Task: estimate the r2SCAN meta-GGA result for a Ru-on-In substitution (RuIn) in cubic Al3InAs4 (space group No. 215) (atomically ordered alloy).
Answer: nearest-neighbour Ru–As distance, charge state -2 2.46 Å and off-center displacement of Ru (charge state -2) 0.01 Å